Calculated properties

According to DFT-PBE, tetragonal Ba2F2ICl (P4mm) has a volume of 27.3 Å³/atom. At the DFT-PBEsol level, a neutral oxygen-site vacancy (V_O) (site 2 of 3) in trigonal Na14Mn2O9 (P-3) (relative to the pure elements, supercell of 25 atoms) shows a formation energy of 4.59 eV.